Simulation summary

When an O atom (bonded to 1 In, 1 Ga and 1 Zn at 1.88 to 2.13 Å) in InGaZnO₄ (amorphous) (defect-free, quenched sample 7) is calculated with LAK on r2SCAN geometries (remark: such values missed their lab check; a learned potential made the glass), the NQCC C_Q for ¹⁷O is 4.01 MHz.